DFT results

1. triclinic CaSrF2Br2 (P-1): HSE06 calculated band gap 5.97 eV
2. monoclinic BiSbSTeSe (Cm), +1% equibiaxial strain in (100): HSE06+D3(BJ) calculated band gap 0.57 eV
3. orthorhombic calcium gold arsenide (CaAuAs) (Cmcm): HSE06 calculated band gap 0.00 eV
4. monoclinic GeTiO4 (Cc), keeping the GeSiO4 lattice: HSE06 calculated band gap 6.03 eV
5. hexagonal hafnium nickel phosphide (HfNiP) (P6_3/mmc): PBEsol+DMFT calculated band gap 0.00 eV
6. tetragonal ScSr2O3Cl (P4/nmm), under uniaxial strain of -3% in the [110] direction: r²SCANh calculated band gap 5.33 eV
7. trigonal LaH2I (P-3m1), applied [11-20]–[0001] shear of +3.6%: r²SCAN+rVV10+SOC calculated band gap 2.45 eV
8. orthorhombic intermetallic TaW3 (Immm), +2% biaxial strain parallel to (001), zero out-of-plane strain: HSE06 calculated band gap 0.00 eV
9. chalcopyrite zinc tin nitride: M06-2X calculated band gap 4.35 eV
10. stannite HgCu2SiTe4: HISS+SOC calculated band gap 0.99 eV
11. rhombohedral Ga6InP5As2 (R3m), under uniaxial strain of -0.75% in the [11-20] direction: HSE06 calculated band gap 1.27 eV
12. rhombohedral In2CdSiO6 (R-3): HSE06 calculated band gap 2.81 eV